Simulation summary

At the HSE06 on r2SCAN geometries level, an H atom (neighbours Ga at 1.53 Å (which has 3 O); nearest O at 2.73 and 2.89 Å; H at 2.00 Å) at an O vacancy holding two H (charge 0; as two H on metals; the missing O was bonded to 1 In, 1 Ga and 1 Zn; nearest metals Ga at 2.0 Å, Zn at 2.2 Å, In at 2.2 Å, Ga at 3.0 Å and Zn at 3.7 Å) in a-InGaZnO4 (low density, 4.75 g/cc) (remark: such values missed their lab check, which had only other elements; a learned potential made the glass) shows a ²H C_Q of 0.083 MHz and a quadrupolar asymmetry of 0.02.